Simulation summary

## CaLaInSn (F-43m)
DFT (r2SCAN) results
formation energy: -0.7 eV/atom

## monoclinic Cd₃S₂Se (C2/c)
AM05 results
remark: doubtful: it includes the strain energy of another functional's geometry
formation energy: -0.4 eV/atom

## trigonal Ca₂S₃Y (P-3m1)
DFT-LDA results
formation energy: -2.3 eV/atom

## monoclinic AlCuSe₃Zn (Cm)
MS2 results
remark: doubtful: it includes the strain energy of another functional's geometry
formation energy: -0.6 eV/atom

## cubic Ca₂NbO₆Sc (Fm-3m)
DFT-LDA results
remark: doubtful: it includes the strain energy of another functional's geometry
formation energy: -3.5 eV/atom

## hexagonal Al₃IrNi₂Y₃ (P-62m)
DFT (PBEsol) results
formation energy: -0.7 eV/atom

## monoclinic GaInMg₄N₈Nb₂ (Pm)
DFT (r2SCAN) results
formation energy: -1.0 eV/atom

## rhombohedral MoO₃ (molybdic anhydride) (R-3c)
MS-PBEl results
remark: doubtful: it includes the strain energy of another functional's geometry
formation energy: -1.7 eV/atom
observed: MoO3 (Pnma): formation enthalpy -180 kcal/mol